Simulation summary

Formula, Symmetry, Case, Method, Remark, Result
Pd2Si, "P-62m, no. 189", "Si antisite on the Pd site, 3f Wyckoff site of Pd", LAK + defect scattering theory, "not checked against measurements; the crystal distorts easily, so it may depend on the cell; may depend on the cell's size; may not be converged with the cell's size", "Δρ0,avg/c in the dilute limit 23.8 μΩ cm per at.%"
a free-standing (111) film of 5 cation layers cut from polar orthorhombic (Pca21) ZrO2, -, "polar axis c, with 1 × (O replaced by 2 F) on each face per 46 Å² cell", r²SCAN+rVV10, not checked against measurements; it may have no barrier to the lower form; only metastable, mean bond length of F bound to 1 cation (at the polarization's negative face) 1.90 Å; mean Bader charge of F bound to 1 cation (at the polarization's negative face) -0.68 e; average metal–fluorine bond distance for F bonded to 2 cations at the negatively poled surface 2.20 Å; mean Bader charge qB of fluorine with 2 cation neighbours at the negatively polarised face -0.78 e; average metal–oxygen bond distance for O bonded to 2 cations at the negatively poled surface 2.00 Å; mean Bader charge qB of oxygen with 2 cation neighbours at the negatively polarised face -1.26 e
bare Mo(110) slab, -, "reaction Mo(PhEt)2 → C16H19Mo* + H* (by C-H scission; Mo(PhEt)2 = bis(ethylbenzene)molybdenum) at a full inhibitor layer of butanethiol (bound by BuSH → C4H9S* + ½ H2; 5.9 per nm²), less one molecule per cell,, 1.54 nm² periodic slab model", optB88-vdW//r²SCAN+rVV10, not checked against measurements; a structure isn't fully relaxed, adsorbed-product state energy with respect to the isolated reactants 0.35 eV
atomic F adsorbed on α-cristobalite SiO2(101) with 4.9 F per nm², -, surface concentration 0.61E14 cm-2, r²SCAN+rVV10, a bond of the surface opens, closest bonding distance of adsorbate F to surface Si 1.57 Å